* RbGe3As3 (Pnma): r2SCAN lattice thermal conductivity along the most conductive direction at 300 K (BTE, r2SCAN) 4.52 W m-1 K-1
* CdAlSbS (Pmn21), temperature: 300, grain: 20: Boltzmann equation in the hybrid HSE06 HSE06-BTE ⟨κl⟩ at 300 K 8.16 W m-1 K-1, smallest eigenvalue of κ_lat (HSE06, phonon BTE, T = 300 K) 6.83 W m-1 K-1, κph anisotropy ratio (max/min, 300 K, HSE06-BTE) 1.38, phonon ⟨Γ/ω⟩ at 300 K (HSE06, BTE) 1.09 %, coherence fraction κC/κL at 300 K (HSE06, BTE) 0.61 %, orientation-averaged phonon thermal conductivity at 300 K for a crystallite size of 20 nm, calculated with the HSE06 hybrid functional 1.705 W m-1 K-1
* YNb2O6 (C2/m): r²SCAN+rVV10 volumetric mass density 5.08 g/cm3, E_compound − E_competing phases 114 meV per atom, cohesion energy 7.06 eV/atom, Fermi-level density of states 0.17 per eV per atom
* ScCoGa3 (Pnma): r²SCAN, from the Fermi surface ⟨ωp⟩ 3.12 eV
* PbTaS2 (P-6m2): r²SCAN, from the optical spectrum Drude plasma frequency 4.25 eV
* Ag3VO4 (C2/c): r2SCAN ΔHf -1.26 eV/atom
* Ca2V2O7 (P-1): Boltzmann equation in r²SCAN wave-like tunneling fraction of the lattice thermal conductivity at 300 K from the Boltzmann transport equation with r2SCAN 44.21 %, lattice thermal conductivity anisotropy κ_max/κ_min at 300 K (r2SCAN) 1.36, lowest directional κL at 300 K (r2SCAN) 1.23 W m-1 K-1, mean relative phonon linewidth at 300 K (r2SCAN) 3.8 %, r2SCAN BTE lattice thermal conductivity at 300 K, averaged over x, y and z 1.43 W m-1 K-1
* Ga4Se3S (P63mc): G0W0 from r²SCAN G0W0 onset of fast impact ionisation for electrons 5.9 eV, theoretical G0W0 band gap used for the impact ionization rates 2.37 eV, onset energy of fast impact ionization for holes (G0W0) 5.8 eV, G0W0 electron lifetime at 15 eV above the CBM 0.55 fs
* Sc4Zn (31-2) (C2/m): PBEsol surface energy per unit area 1.29 J m-2
* rock-salt MgS (Fm-3m): HSE06 theoretical VBM–CBM gap 3.83 eV
* BaCuSiTe3 (Pc): AMSET without the carriers' screening of phonons (r²SCAN's bands fitted to HSE06's, with spin-orbit coupling) ratio of POP to total scattering rate for electrons in the pristine crystal at T = 600 K 94 %, best-to-worst-axis S²σ ratio at 600 K from AMSET, at the electron concentration that maximizes the best-axis S²σ 13.6, n-type PF_max at 600 K (AMSET, best axis) 9.8 μW/(cm K²), AMSET n-type conductivity at 600 K for n = 10¹⁹ cm⁻³ 7 S/cm, μn from AMSET at 600 K and 10¹⁹ electrons/cm³ 4 cm²/Vs
* Hf6ON (R-3): optB86b-vdW net magnetic moment μ 0.00 μB per atom